crystal; space group; case; method; remark; result
Hf₄ZrBN₄; I4/m, #87; -; r²SCAN; -; "mass per unit volume 12.00 g/cm^3; nearest-neighbor distance averaged over all atoms 2.248 Å; unit cell dimension a 7.272 Å; c-axis lattice parameter 4.564 Å; average bond length from Hf to its 6 closest atoms 2.286 Å; average bond length from Zr to its 6 closest atoms 2.327 Å"
BaZrPd₂Sb₂; P-3m1, #164; (11-20) surface, t_film = 6.8 Å; r²SCAN; -; surface formation energy 0.87 J/m2
Ca₃Cu₃AsPSb; P-62c, #190; -; PBEsol; -; volume 18.7 Å3/atom
ordered AlP₀.₂₅As₀.₇₅; R3m, #160; neutral antisite P on the As sublattice (P_As) (site 1 of 3), 32-atom supercell; r²SCAN; -; "mean outward NN displacement Δr around the defect -0.053 Å; largest displacement magnitude among host-lattice atoms 0.065 Å"
CuP₄; -; slab model of the (010) surface, about 7 Å thick, with arsenic in place of the outermost phosphorus; PBEsol; -; DOS within ~0.2 eV of EF 0.380 states/eV per atom
PbFCl-type LaSF; -; N replacing S (N_S), 1/8 substitution; r²SCAN; -; "cell spin magnetic moment 1 μ_B; maximum local spin moment 0.874 μ_B"
Mg₂AgGaSe₄; I-42m, #121; -; PBEsol; -; volume 25.2 Å3/atom
MgYPd4Sn2; R-3m; -; HSE06; -; DOS within ~0.2 eV of EF 0.336 states/eV per atom
TiPtCuAl; F-43m; neutral Ti-on-Pt antisite, 32-atom cell; PBEsol; -; DOS within ~0.4 eV of EF 0.652 states/eV per atom
Sr₂GeO₄; I4/mmm, #139; -; N12; -; volume 12.8 Å3/atom
Mg₄FeRh₅; P4/mmm, #123; Pt replacing Rh (Pt_Rh) (site 2 of 3), doped with 10% platinum; r²SCAN; -; "DOS within ~0.4 eV of EF 0.471 states/eV per atom; degree of spin polarisation around EF -7.80 %; cell spin magnetic moment 9.001 μ_B; maximum local spin moment 3.423 μ_B"
Ba₃AlSn₂O₉; P-3m1, #164; neutral Ba vacancy (V_Ba) (site 1 of 2), 30-atom supercell; HSE06; -; DOS within ~0.4 eV of EF 0.549 states/eV per atom
UPS; P4/nmm, #129; Br replacing S (Br_S), doped with 12.5% bromine; mBEEF; -; "DOS within ~0.4 eV of EF 1.493 states/eV per atom; degree of spin polarisation around EF 81.41 %; cell spin magnetic moment 19.77 μ_B; maximum local spin moment 2.413 μ_B"
InGa5AlAs7; R3m; neutral As vacancy (site 4 of 7), 42-atom cell; r2SCAN+D3(BJ)-ATM; doubtful; "cell spin magnetic moment 0.111 μ_B; maximum local spin moment 0.019 μ_B"
MgLa₂FeO₆; R-3, #148; -; r²SCAN; -; "DOS within ~0.4 eV of EF 0.231 states/eV per atom; degree of spin polarisation around EF 93.86 %; maximum local spin moment 3.377 μ_B"
InAl3N2P2; P3m1; (11-20) surface, 8.8 Å film; r²SCAN; -; ionization energy 4.86 eV